crystal; space group; case; functional; valence band maximum below the vacuum level [eV]
orthorhombic CsAlH2; Cmcm, orthorhombic; (100) surface, 5.9 Å slab; r2SCAN+SOC; 1.75